First-principles data

Crystal	Space group	Method	Mixing enthalpy with respect to Cm Ga8P7Sb and Cm Al8P7Sb [meV/atom]
Ga3Al5P7Sb	#8	GFN1-xTB (tight binding)	-40.52